First-principles data

Crystal; Case; Functional; Remark; Nearest-neighbour Si–O distance, charge state +6 [Å]; Δr(Si) from the lattice site, q = +6 [Å]; Nearest-neighbour Si–O distance, charge state +4 [Å]; Δr(Si) from the lattice site, q = +4 [Å]; Nearest-neighbour Si–O distance, charge state +1 [Å]; Δr(Si) from the lattice site, q = +1 [Å]
cubic O3SrTi; Si incorporated on the O sublattice; DD-RSH-CAM; "the perfect host is probably unstable at 0 K; this charge state isn't settled"; 1.61; 1.67; 1.64; 0.94; 1.69; 0.85